DFT results

With r2SCAN with half a core hole, we obtain for an O atom (neighbours Ga at 1.87 Å (which has 5 O), In at 1.99 Å (5 O), In at 2.17 Å (6 O); 2.56 Å from the defect) at an O vacancy (charge +2; the missing O was bonded to 2 In and 2 Ga; nearest metals In at 2.2 Å, Ga at 2.3 Å, Ga at 2.4 Å, In at 2.7 Å and Ga at 3.3 Å) in glassy InGaZnO$_{4}$ (broadened by 1 eV, energy scale aligned to the experimental peak of ZnO) (remark: not checked against measurements; a learned potential made the glass) a peak cross-section of the O K-edge absorption (1st of 4 peaks) of 0.61 Mb, a peak cross-section of the O K-edge absorption (2nd of 4 peaks) of 0.65 Mb, a peak cross-section of the O K-edge absorption (3rd of 4 peaks) of 1.13 Mb and a peak cross-section of the O K-edge absorption (4th of 4 peaks) of 0.90 Mb.